DFT results

Calculations on an O atom (bonded to 1 Ga and 3 Zn; 2.98 Å from the defect) at an O vacancy (charge +2; the missing O was bonded to 1 In, 1 Ga and 2 Zn; nearest metals Zn at 1.9 Å, Ga at 2.1 Å, Zn at 2.5 Å, In at 3.0 Å and Ga at 3.1 Å) in amorphous InGaZnO4 with r2SCAN (remark: such values missed their lab check; a learned potential made the glass) yield a ¹⁷O quadrupolar coupling constant C_Q of 2.16 MHz and an electric field gradient asymmetry parameter of 0.65.
With r2SCAN, we obtain for interstitial N at the coincidence interface of C54 TiSi2(001) with Ta-terminated WC-type TaN(0001) (one solute atom per 1.38 nm², matched at 7:19 surface cells, rotated by 4.2°, TaN strained by -1.2% and -1.8%, with a the shortest axis and c the longest) (remark: this method missed its lab check; an idealized interface, with no sites tried inside the TaN; the host has moments that may be an artifact; the conductor would break within itself first) a Rice-Wang ΔW_sep per solute, solute retained on the cleaved TaN surface (< 0 embrittling) of -1.06 eV and a solute-induced change in the work of separation per unit area, with the solute left on the TaN fracture surface of -0.12 J m⁻².
With r2SCAN, we obtain for a Te–O defect pair (Te_Si–O_i) in diamond cubic Si [Fd-3m] (charge +1, Cs symmetry, local vibrational mode: the highest of 2, an asymmetric Si-O-Si stretch) a change in harmonic vibrational frequency upon ¹⁸O labeling of the ¹⁶O atom of the defect of -51.5 cm⁻¹.
With HSE06 ΔSCF on r²SCAN+rVV10 geometries, we obtain for a surface O atom (bonded to Si, and to Hf of the adsorbate; 0.5 Å below the adsorbate-free surface's top heavy atom; one of 3 alike) beside the adsorbed product of the step O-H* + (O)2Hf(C5H5)(NMe2)* → (O)3Hf(C5H5)* + HNMe2 (earlier: HfCp(NMe2)3 binds at O-H and loses NMe2 as HNMe2, then the grafted group loses NMe2 as HNMe2 to another O-H) on amorphous SiO2 with 4.1 OH per nm² (coverage 0.69 per nm²) (remark: its lab check passed, but had no case like this; one small patch, and a learned potential made the glass; the surface is metastable, as it has a lower form; the product may have lower forms) an O 1s BE (vs. E_vac of the adsorbate-free surface, one-point calibration to experiment) of 537.07 eV and an EB(O 1s) − EB(substrate O 1s) of -1.10 eV.